Relaxed structures from a DFT study of As on O's site at the perfect basal screw dislocation in ZnO (P63mc)

They can include metastable forms and reference structures, such as a clean host or a free molecule. Learned potentials proposed many of the starting structures, and made any amorphous part.

The defect in the dipole's cell (AsO287Zn288, charge -1), relaxed in r2SCAN:
576
Lattice="16.8602 -15.5683 1.6174 16.7856 15.5684 -1.618 0 0 12.941" pbc="T T T"
O 23.575 7.488 -0.69
Zn 10.499 8.035 -0.639
O 12.369 7.447 -0.462
Zn 21.717 8.123 -0.492
O 21.718 10.096 -0.471
Zn 12.365 10.663 -0.457
O 21.719 4.898 -0.408
Zn 12.37 5.473 -0.398
O 17.976 7.479 -0.394
Zn 16.105 8.095 -0.383
O 16.106 10.07 -0.382
Zn 17.97 10.704 -0.379
Zn 21.687 2.943 -0.255
O 16.116 4.875 -0.313
Zn 17.978 5.507 -0.317
O 17.959 12.678 -0.296
Zn 16.09 13.289 -0.283
O 12.343 2.276 -0.194
O 17.975 2.281 -0.166
Zn 16.104 2.904 -0.147
O 16.15 -0.307 0.104
O 21.816 -0.31 0.129
Zn 18.012 0.314 0.073
Zn 12.384 0.315 0.182
O 3.918 2.289 0.209
Zn 30.061 2.901 0.217
Zn 16.135 -2.279 0.279
O 12.386 -2.898 0.372
Zn 21.775 -2.302 0.363
O 10.539 -0.296 0.406
Zn 26.145 0.564 0.51
Zn 7.711 2.86 0.456
O 23.629 -2.927 0.615
Zn 10.53 -2.258 0.578
Zn 23.473 0.528 0.573
O 26.344 2.486 0.584
O 7.71 4.838 0.583
Zn 26.391 5.503 0.645
O 10.525 -5.486 0.677
Zn 23.619 -4.921 0.655
Zn 24.516 8.112 0.935
O 27.375 -5.559 0.979
Zn 6.794 -4.84 0.965
O 6.785 -2.863 1.01
O 24.513 4.961 1.024
Zn 9.548 5.451 1.01
O 9.544 7.43 0.976
Zn 27.373 -2.296 1.078
O 20.779 7.497 1.125
Zn 20.774 10.717 1.146
Zn 4.922 -2.262 1.225
Zn 24.508 3.033 1.165
O 13.313 4.865 1.22
Zn 20.777 5.529 1.211
O 15.175 7.467 1.236
Zn 13.304 8.073 1.155
Zn 18.907 8.111 1.223
O 13.314 10.048 1.15
O 18.91 10.084 1.236
Zn 15.175 10.683 1.243
O 29.225 -2.928 1.28
Zn 6.774 0.356 1.29
O 9.485 2.248 1.25
O 18.921 4.883 1.3
Zn 15.176 5.492 1.305
O 15.176 12.657 1.341
Zn 18.898 13.301 1.323
O 4.929 -0.29 1.435
O 20.768 2.267 1.366
Zn 13.294 2.897 1.427
O 32.934 -0.304 1.491
Zn 1.162 0.322 1.498
Zn 29.272 0.327 1.533
O 15.163 2.28 1.469
Zn 18.9 2.913 1.454
O 27.441 -0.345 1.551
O 18.944 -0.317 1.703
Zn 15.197 0.312 1.718
Zn 20.778 0.317 1.739
O 15.138 -13.297 1.766
Zn 18.92 -12.654 1.759
O 13.337 -0.306 1.802
Zn 4.87 2.915 1.827
O 18.933 -10.682 1.922
Zn 15.182 -10.07 1.934
O 15.196 -2.899 1.896
Zn 18.936 -2.294 1.892
O 29.178 2.283 1.88
O 13.313 -10.701 2.035
Zn 20.8 -10.062 2.001
O 15.186 -8.095 2.002
Zn 18.935 -7.47 2
O 18.942 -5.491 1.986
Zn 15.195 -4.872 1.994
O 20.812 -2.895 1.976
Zn 13.327 -2.275 1.987
O 24.678 -0.247 1.968
Zn 9.545 0.336 2.014
O 6.701 2.255 2.047
O 20.801 -8.086 2.094
Zn 13.324 -7.461 2.091
O 13.329 -5.49 2.097
Zn 20.81 -4.88 2.067
O 9.571 -2.878 2.199
Zn 24.59 -2.275 2.208
Zn 27.376 2.985 2.19
Zn 6.754 5.465 2.204
O 9.585 -8.088 2.283
Zn 24.557 -7.504 2.294
O 24.566 -5.519 2.27
Zn 9.585 -4.853 2.293
O 27.331 4.935 2.293
O 7.731 -5.478 2.582
Zn 26.419 -4.9 2.574
Zn 7.741 -2.237 2.635
O 10.511 4.845 2.625
O 23.57 7.514 2.563
Zn 10.492 8.066 2.585
O 26.399 -2.915 2.686
O 23.527 2.249 2.744
Zn 23.562 5.553 2.652
Zn 21.706 8.133 2.745
O 3.98 -2.878 2.841
O 21.714 4.895 2.83
Zn 12.366 5.482 2.836
O 12.359 7.458 2.772
O 17.979 7.48 2.841
O 21.714 10.104 2.766
Zn 12.372 10.651 2.771
Zn 30.171 -2.296 2.895
O 7.788 -0.266 2.867
Zn 10.486 2.885 2.872
O 16.115 4.874 2.923
Zn 17.977 5.508 2.917
Zn 16.107 8.092 2.854
O 16.113 10.067 2.859
Zn 17.976 10.701 2.858
O 17.974 12.674 2.944
O 12.344 2.274 3.042
Zn 21.684 2.931 2.987
Zn 16.105 13.284 2.963
O 2.115 -0.294 3.112
O 30.21 -0.327 3.122
Zn 3.982 0.339 3.059
Zn 32.063 0.316 3.146
O 17.968 2.28 3.069
Zn 16.098 2.904 3.089
Zn 26.416 0.308 3.18
O 16.134 -0.309 3.341
O 21.771 -0.304 3.347
Zn 17.992 0.314 3.317
O 17.975 -13.28 3.373
Zn 16.109 -12.662 3.37
Zn 12.385 0.314 3.417
O 3.921 2.289 3.441
O 16.123 -10.691 3.548
Zn 17.992 -10.063 3.537
O 17.998 -2.902 3.51
Zn 16.127 -2.28 3.515
Zn 23.588 0.371 3.539
Zn 30.146 2.918 3.484
O 21.744 -10.681 3.616
O 17.994 -8.088 3.617
Zn 16.126 -7.469 3.617
O 16.131 -5.494 3.614
Zn 17.999 -4.878 3.602
O 12.389 -2.9 3.607
Zn 21.745 -2.289 3.598
O 10.539 -0.296 3.64
Zn 12.415 -10.041 3.663
O 12.391 -8.073 3.715
Zn 21.752 -7.477 3.708
O 21.757 -5.494 3.684
Zn 12.39 -4.871 3.715
O 26.329 2.236 3.726
Zn 7.71 2.857 3.689
O 23.61 -2.879 3.816
Zn 10.531 -2.258 3.811
O 7.711 4.835 3.815
O 23.605 -8.122 3.907
Zn 10.523 -7.458 3.903
O 10.526 -5.482 3.915
Zn 23.617 -4.87 3.875
Zn 26.366 5.533 3.904
O 27.365 -5.521 4.186
Zn 6.792 -4.837 4.198
O 6.784 -2.86 4.246
O 24.527 4.87 4.245
Zn 9.546 5.459 4.239
O 9.541 7.439 4.199
Zn 24.512 8.139 4.182
Zn 27.389 -2.33 4.306
Zn 24.532 2.907 4.345
Zn 20.769 5.525 4.448
O 20.775 7.495 4.36
Zn 13.303 8.072 4.39
O 13.312 10.047 4.388
Zn 20.774 10.717 4.387
O 29.24 -2.943 4.505
Zn 4.921 -2.261 4.463
Zn 6.773 0.356 4.527
O 9.485 2.244 4.486
O 13.311 4.867 4.453
O 18.912 4.885 4.537
Zn 15.175 5.492 4.541
O 15.174 7.467 4.471
Zn 18.906 8.11 4.462
O 18.911 10.084 4.477
Zn 15.173 10.681 4.478
O 27.467 -0.378 4.635
O 20.755 2.28 4.601
O 15.173 12.655 4.578
Zn 18.899 13.302 4.568
O 4.925 -0.288 4.676
Zn 1.203 0.326 4.747
Zn 29.287 0.311 4.745
O 15.161 2.281 4.707
Zn 13.292 2.899 4.662
Zn 18.891 2.915 4.69
O 32.987 -0.312 4.762
O 18.936 -0.312 4.935
O 15.209 -13.286 5.013
Zn 18.923 -12.652 4.987
O 13.334 -0.306 5.04
Zn 15.194 0.313 4.96
Zn 20.784 0.328 4.951
O 15.195 -2.899 5.136
Zn 18.93 -2.286 5.128
O 24.685 -0.287 5.08
O 29.18 2.274 5.094
Zn 4.866 2.911 5.063
O 18.934 -10.679 5.153
Zn 15.208 -10.059 5.173
Zn 20.803 -10.061 5.232
O 15.194 -8.087 5.24
Zn 18.935 -7.471 5.233
O 18.939 -5.494 5.22
Zn 15.197 -4.872 5.232
O 20.799 -2.904 5.211
Zn 13.326 -2.274 5.223
Zn 9.546 0.333 5.25
O 13.339 -10.685 5.281
O 20.802 -8.086 5.324
Zn 13.33 -7.459 5.335
O 13.331 -5.488 5.336
Zn 20.808 -4.885 5.301
O 6.701 2.256 5.283
Zn 27.335 2.9 5.332
O 9.572 -2.87 5.434
Zn 24.577 -2.275 5.428
Zn 6.752 5.457 5.434
O 9.577 -8.069 5.528
Zn 24.549 -7.498 5.52
O 24.554 -5.514 5.488
Zn 9.588 -4.843 5.528
O 27.323 4.861 5.501
O 7.731 -5.459 5.821
Zn 26.408 -4.905 5.801
O 23.573 7.484 5.789
Zn 10.493 8.054 5.812
O 26.387 -2.926 5.897
Zn 7.74 -2.236 5.871
O 10.509 4.847 5.855
Zn 23.573 5.513 5.862
O 23.533 2.265 5.96
O 12.36 7.454 6.007
Zn 21.714 8.122 5.978
O 21.718 10.096 6.002
Zn 12.36 10.66 5.999
O 3.981 -2.877 6.082
Zn 30.166 -2.298 6.125
O 7.787 -0.265 6.104
Zn 26.372 0.301 6.137
Zn 10.485 2.885 6.104
O 21.715 4.894 6.063
Zn 12.366 5.478 6.071
O 17.975 7.482 6.079
Zn 16.104 8.095 6.09
O 16.107 10.07 6.098
Zn 17.971 10.704 6.095
Zn 21.691 2.927 6.214
O 16.112 4.875 6.159
Zn 17.973 5.509 6.155
O 17.959 12.678 6.183
Zn 16.09 13.291 6.202
Zn 3.983 0.338 6.306
O 12.344 2.275 6.278
O 17.965 2.28 6.308
Zn 16.096 2.904 6.326
O 2.116 -0.296 6.377
O 30.214 -0.331 6.351
Zn 32.063 0.318 6.381
O 18.006 -13.278 6.616
Zn 16.149 -12.651 6.627
O 16.138 -0.308 6.58
O 21.745 -0.314 6.563
Zn 17.999 0.314 6.557
Zn 23.57 0.356 6.594
Zn 12.386 0.315 6.656
O 3.926 2.289 6.684
Zn 30.144 2.921 6.699
O 16.14 -10.682 6.791
O 21.74 -10.685 6.85
Zn 18.009 -10.059 6.777
Zn 18.003 -4.876 6.839
O 12.39 -2.893 6.846
O 18 -2.9 6.751
Zn 16.129 -2.279 6.753
Zn 21.741 -2.293 6.826
Zn 12.397 -10.057 6.896
O 18.001 -8.085 6.855
Zn 16.134 -7.466 6.857
Zn 21.748 -7.483 6.943
O 16.134 -5.491 6.852
O 21.749 -5.501 6.92
O 10.54 -0.294 6.878
O 26.323 2.209 6.922
Zn 7.709 2.859 6.925
O 12.384 -8.086 6.95
Zn 12.395 -4.862 6.952
O 23.6 -2.897 7.037
O 23.601 -8.131 7.132
Zn 10.53 -7.438 7.139
Zn 23.612 -4.88 7.102
Zn 10.531 -2.257 7.05
O 7.708 4.838 7.052
Zn 26.369 5.536 7.098
O 10.529 -5.469 7.15
O 27.363 -5.536 7.403
Zn 6.791 -4.832 7.441
O 9.544 7.433 7.431
Zn 24.507 8.118 7.412
O 6.785 -2.857 7.484
Zn 27.361 -2.308 7.509
Zn 24.54 2.913 7.543
O 24.537 4.877 7.471
Zn 9.548 5.452 7.474
O 20.776 7.498 7.594
Zn 13.301 8.076 7.623
O 13.303 10.052 7.616
Zn 20.775 10.709 7.622
O 29.214 -2.933 7.73
Zn 4.921 -2.26 7.703
O 27.426 -0.344 7.674
O 9.485 2.249 7.721
O 13.311 4.866 7.689
Zn 20.772 5.529 7.677
O 15.171 7.469 7.707
Zn 18.906 8.112 7.697
O 18.908 10.085 7.712
Zn 15.162 10.691 7.71
Zn 6.775 0.357 7.765
O 20.76 2.279 7.833
O 18.915 4.886 7.772
Zn 15.174 5.494 7.778
O 15.138 12.669 7.811
Zn 18.897 13.3 7.802
O 4.93 -0.289 7.918
Zn 29.243 0.32 7.93
O 15.163 2.281 7.946
Zn 13.294 2.898 7.898
Zn 18.895 2.915 7.923
O 32.937 -0.306 8.029
Zn 1.164 0.32 7.997
O 15.209 -13.283 8.243
Zn 18.928 -12.654 8.244
O 18.949 -0.312 8.176
O 24.635 -0.293 8.162
Zn 15.202 0.313 8.2
Zn 20.798 0.325 8.178
O 13.34 -0.304 8.278
O 29.178 2.278 8.303
Zn 4.87 2.913 8.304
O 18.934 -10.681 8.399
Zn 15.21 -10.06 8.41
O 15.198 -2.898 8.375
Zn 18.94 -2.286 8.366
O 13.34 -10.683 8.511
Zn 20.804 -10.066 8.47
O 15.196 -8.087 8.476
Zn 18.937 -7.469 8.474
O 18.94 -5.491 8.459
Zn 15.2 -4.871 8.47
Zn 20.81 -4.883 8.538
O 20.81 -2.9 8.455
Zn 13.329 -2.273 8.462
Zn 9.547 0.338 8.486
O 6.704 2.258 8.521
Zn 27.368 2.999 8.472
O 20.801 -8.092 8.561
Zn 13.332 -7.46 8.565
O 13.333 -5.489 8.57
Zn 24.557 -2.266 8.649
O 9.58 -8.068 8.749
Zn 24.547 -7.526 8.747
O 24.547 -5.547 8.708
O 9.572 -2.876 8.672
O 27.333 4.93 8.71
Zn 6.755 5.46 8.676
Zn 9.584 -4.85 8.768
Zn 26.396 -4.939 9.014
Zn 26.34 0.517 9.032
O 23.578 7.461 9.025
Zn 10.494 8.049 9.044
O 7.729 -5.476 9.055
O 26.364 -2.961 9.081
Zn 7.743 -2.234 9.108
O 10.51 4.851 9.093
Zn 23.59 5.482 9.104
O 23.531 2.328 9.172
O 12.361 7.457 9.242
Zn 21.722 8.11 9.214
O 21.72 10.086 9.236
Zn 12.362 10.654 9.234
O 3.978 -2.884 9.316
Zn 30.133 -2.289 9.35
O 7.791 -0.264 9.34
Zn 10.486 2.889 9.341
O 21.713 4.91 9.298
Zn 12.368 5.48 9.307
O 17.974 7.482 9.313
Zn 16.103 8.098 9.324
O 16.1 10.075 9.328
Zn 17.966 10.703 9.328
Zn 21.68 2.95 9.44
O 16.116 4.875 9.394
Zn 17.977 5.509 9.391
O 17.95 12.677 9.414
Zn 16.081 13.286 9.431
Zn 3.975 0.339 9.541
O 12.343 2.276 9.513
O 17.975 2.28 9.546
O 2.111 -0.298 9.608
O 30.055 -0.316 9.615
Zn 31.949 0.301 9.631
Zn 16.105 2.904 9.562
Zn 23.582 0.414 9.668
O 16.154 -0.305 9.818
O 21.793 -0.31 9.795
Zn 18.019 0.314 9.8
O 17.984 -13.282 9.858
Zn 16.12 -12.665 9.881
Zn 12.385 0.316 9.889
O 3.92 2.29 9.92
O 16.128 -10.692 10.034
Zn 17.997 -10.063 10.016
O 18.008 -2.896 9.991
Zn 16.136 -2.278 9.99
O 26.362 2.302 10.035
Zn 30.076 2.886 9.96
O 21.742 -10.682 10.09
Zn 12.421 -10.041 10.132
O 17.998 -8.088 10.092
Zn 16.13 -7.469 10.097
O 16.137 -5.494 10.089
Zn 18.004 -4.874 10.076
O 12.388 -2.901 10.08
Zn 21.776 -2.299 10.061
O 10.541 -0.296 10.112
O 12.392 -8.075 10.186
Zn 21.745 -7.494 10.18
O 21.742 -5.515 10.157
Zn 12.39 -4.872 10.186
Zn 7.712 2.862 10.163
Zn 23.613 -4.927 10.326
O 23.615 -2.952 10.271
Zn 10.532 -2.258 10.284
O 7.712 4.841 10.291
Zn 26.357 5.491 10.343
O 23.606 -8.125 10.377
Zn 10.524 -7.463 10.377
O 10.527 -5.487 10.386
O 27.359 -5.535 10.632
Zn 24.514 8.121 10.636
Zn 6.791 -4.836 10.671
O 6.784 -2.861 10.717
Zn 27.32 -2.453 10.713
O 27.075 -0.447 10.735
O 24.526 4.809 10.726
Zn 9.549 5.46 10.711
O 9.549 7.444 10.672
Zn 24.541 2.82 10.81
O 20.776 7.499 10.832
Zn 4.922 -2.261 10.934
O 13.313 4.865 10.922
Zn 20.773 5.532 10.916
O 15.171 7.471 10.94
Zn 13.3 8.078 10.861
Zn 18.906 8.113 10.93
O 13.297 10.056 10.854
O 18.908 10.086 10.943
Zn 15.161 10.688 10.948
Zn 20.775 10.709 10.851
O 29.197 -2.927 10.961
Zn 6.774 0.358 10.998
O 9.486 2.248 10.956
O 18.919 4.882 11.007
Zn 15.175 5.495 11.011
O 15.138 12.665 11.044
Zn 18.897 13.3 11.03
O 4.93 -0.29 11.147
O 20.783 2.279 11.07
Zn 13.295 2.897 11.131
O 32.918 -0.31 11.231
Zn 1.146 0.317 11.219
Zn 29.03 0.281 11.194
O 15.164 2.28 11.178
Zn 18.91 2.911 11.159
O 18.994 -0.303 11.414
As 25.285 -0.201 11.427
Zn 15.199 0.313 11.429
Zn 20.858 0.326 11.42
O 15.154 -13.298 11.486
Zn 18.921 -12.656 11.477
O 13.339 -0.306 11.51
Zn 4.87 2.916 11.538
O 18.932 -10.684 11.634
Zn 15.187 -10.074 11.649
O 15.196 -2.898 11.606
Zn 18.955 -2.28 11.601
O 29.075 2.225 11.558
Zn 20.8 -10.067 11.709
O 15.189 -8.099 11.712
Zn 18.937 -7.469 11.709
O 18.946 -5.491 11.694
Zn 15.197 -4.871 11.703
O 20.828 -2.892 11.69
Zn 13.327 -2.275 11.694
Zn 9.546 0.336 11.72
O 13.319 -10.713 11.756
O 20.801 -8.092 11.802
Zn 13.328 -7.46 11.808
O 13.332 -5.489 11.807
Zn 20.815 -4.879 11.772
O 6.702 2.257 11.755
Zn 27.237 2.892 11.753
O 9.572 -2.876 11.905
Zn 24.611 -2.447 11.934
Zn 6.755 5.467 11.912
O 9.576 -8.102 11.987
Zn 24.551 -7.51 11.991
O 24.561 -5.52 11.965
Zn 9.586 -4.849 11.999
O 27.307 4.861 11.955
O 7.731 -5.474 12.286
Zn 26.443 -4.989 12.294
Zn 7.741 -2.236 12.341
O 10.51 4.851 12.329
Zn 23.58 5.519 12.309
O 26.486 -3.023 12.41
O 3.978 -2.884 12.546
O 23.542 2.246 12.535
Zn 30.129 -2.302 12.59
O 7.789 -0.266 12.573
Zn 10.485 2.888 12.575
O 2.11 -0.298 12.824
O 30.053 -0.322 12.775
Zn 3.975 0.339 12.768
Zn 31.947 0.302 12.832
O 17.97 -13.284 13.088
Zn 16.105 -12.67 13.1
Zn 17.99 -10.064 13.248
O 18.006 -2.9 13.213
O 16.124 -10.698 13.264
O 21.745 -10.68 13.325
O 17.995 -8.088 13.325
Zn 16.127 -7.471 13.327
O 16.135 -5.496 13.321
Zn 18.002 -4.877 13.307
Zn 12.375 -10.063 13.361
O 12.38 -8.092 13.418
Zn 21.749 -7.486 13.416
O 21.752 -5.502 13.393
Zn 12.387 -4.868 13.42
O 23.609 -8.117 13.616
Zn 10.518 -7.46 13.603
